Calculations on Cd at the In position (Cd_In) (site 2 of 6) in In6PAs3Sb2 (space group Cm) (1-in-12 replacement) with DFT (PBEsol) yield a D(E) averaged from about 0.4 eV below to about 0.4 eV above EF of 0.342 states/eV per atom. Calculations on a neutral As antisite on the In site (As_In) (next to 4 As) in ordered In0.5Ga0.5P0.25As0.75 (space group R3m) (32-atom supercell, elemental reference states) with MACE-MPA-0 (machine-learned potential) yield a formation enthalpy of 1.19 eV. Calculations on a (110)-oriented slab of zinc selenide (~8 Å thick) with DFT (PBEsol) yield a unit cell dimension a of 3.981 Å, a lattice constant b of 5.630 Å, a mean NN distance of 2.391 Å and a z_max − z_min of the atomic positions of 6.360 Å. With DFT (PBEsol), we obtain for a neutral Si-on-Tc antisite in ThTc2Si2 (space group I4/mmm) (under +1.6% of biaxial strain in the (001) plane (on the ordered crystal's own axes), 25-atom cell) a D(E) averaged from about 0.4 eV below to about 0.4 eV above EF of 0.763 states/eV per atom. With hybrid DFT (HSE06), we obtain for a (100)-oriented slab of cesium bifluoride (thickness ≈ 9 Å, indices referred to the ordered cell, Br substituted for the outermost F) a calculated Eg (direct) of 5.289 eV. With PET-OMat-S (machine-learned potential), we obtain for the PdPtGeSi (010) surface (space group P2_1/m) (t_film = 7.2 Å) a γ_surf of 1.11 J/m^2. With DFT (PBEsol), we obtain for cubic strontium zirconate (space group Pm-3m) a highest zone-center phonon frequency of the computed cell of 850.6 1/cm. With SevenNet-l3i5 (machine-learned potential), we obtain for Ag8OF3 (space group P-3m1) a formation energy per atom of -0.55 eV/atom. Calculations on the Ba2S3 (110) surface (space group I4_1md) (t_film = 4.2 Å) with DFT (PBEsol) yield a γ_surf of 0.39 J/m^2. With GW (G0W0 from PBE), we obtain for Al2YLaO6 (space group R32) a calculated electronic band gap of 6.92 eV. With PBE+D3(BJ), we obtain for ordered SnS1.25Se0.75 (space group P3m1) a unit cell dimension a of 3.725 Å and a lattice parameter c of 23.60 Å. With optB86b-vdW, we obtain for platinum digermanide (space group Pnnm) (remark: doubtful: it includes the strain energy of another functional's geometry) a formation energy per atom of -0.35 eV/atom. Calculations on the AlCuTi2 (110) surface (space group Pmmm) (t_film = 4.6 Å) with WC yield a workfunction of 4.58 eV. With PET-OMAD-S (machine-learned potential), we obtain for the (100) surface of Zr3RhCu2 (space group Cmmm) (6.8 Å film) a γ_surf of 1.58 J/m^2. With rev-vdW-DF2, we obtain for a free-standing 2D crystal of PtSnSe4 (space group P2_1/m) (1L) a calculated electronic band gap of 1.06 eV. Calculations on Sn at the Al position (Sn_Al) in AlScMgO4 (space group R3m) ((0001) biaxial strain ε∥ = +0.5% (ordered-cell indexing), 1 of 4 sublattice sites) with PET-OMat-S (machine-learned potential) yield a substitution energy of 5.40 eV.